{"compound": "bixbyite indium(III) oxide", "system": "complex formed by a substitutional magnesium impurity at the indium site and a substitutional germanium impurity at the indium site, charge +1, spin 1/2, on the In site with 6 O at a mean 2.18 Å and the In site with 6 O at a mean 2.19 Å, about C1 symmetry, nucleus: In with 6 O at 2.11 to 2.29 Å, 2.29 Å from the atom with the most spin", "method": "PBEsol on HSE06 geometries", "remark": "a lower, rearranged state exists; the isotropic part lacks core polarization", "isotropic hyperfine coupling constant a_iso for ¹¹⁵In [MHz]": -64.7, "¹¹⁵In anisotropic HF coupling A_aniso (A∥ = A_iso + 2A_aniso) [MHz]": -1.96}